RPBE on rescaled rev-vdW-DF2 geometries predicts that P in place of one Nb atom 0.7 Å below the Si-terminated NbSi2(10-12) surface (P relaxes off the site) (remark: the same calculation in rev-vdW-DF2 missed its lab check on pure metals; reference state: metastable, as a structure with a displaced host atom lies lower) has a solute segregation energy (zero at the corresponding site 4.1 Å deep, negative where this site is more stable) of -2.10 eV.